Simulation summary

formula & symmetry & system & method & remark & WF [eV] & measured \\
\hline
(110) Li3Ag surface & Fm-3m, no. 225 & slab thickness = 4.5 Å & AM05 & - & 2.6 & - \\
(010) InGaSb2 surface & Cm, no. 8 & slab thickness = 11.4 Å & r²SCAN & - & 4.5 & - \\
(11-20) In2Bi surface & P-6m2, no. 187 & slab thickness = 8.1 Å & r²SCAN & - & 3.7 & - \\
(100) ThCr2Si2-type ScCo2Si2 surface & - & slab thickness = 3.7 Å & LDA & - & 4.7 & - \\
(10-10) Y2In surface & P63/mmc, no. 194 & slab thickness = 18.5 Å & PBEsol & - & 3.5 & - \\
(001) C54 TiSi2 surface & - & slab thickness = 10.6 Å & MS2 & - & 3.7 & TiSi2 (Fddd): work function 3.95 eV \\
CoAg & P-6m2 & (11-20) surface, 9.3 Å film & WC & - & 4.1 & - \\
PdCrSb2 & - & film with its surfaces parallel to the (10-10) planes, roughly 7 angstroms thick & PBEsol & - & 4.7 & - \\
(10-10) δ-AuSn surface & P63/mmc, no. 194 & slab thickness = 18.8 Å & r²SCAN & - & 4.4 & - \\
(11-20) CdAg surface & P-6m2, no. 187 & slab thickness = 9.0 Å & PBE+D3 & - & 4.0 & - \\
(001) BaNi2As2 surface & C2/m, no. 12 & slab thickness = 7.8 Å & r²SCAN & - & 4.1 & - \\
Hf2ZrSe5Te & - & neutral antisite Te on the Se sublattice (site 3 of 5) in a sheet, 27 atoms/cell & PBE & doubtful & 4.9 & - \\
(110) B1 TaC surface & - & slab thickness = 6.3 Å & PBEsol & - & 4.3 & TaC (Fm-3m): work function 3.93 eV (298 K) \\
PtPdGeSi & Pmc21 & (110) surface, 9.3 Å film & r²SCAN & - & 4.9 & - \\
LiCu2Sn & P63/mmc & (10-10) surface, 7.3 Å film & LDA & - & 5.0 & - \\
(010) TaNbAl6 surface & C2/m, no. 12 & slab thickness = 9.6 Å & r²SCAN & - & 4.4 & - \\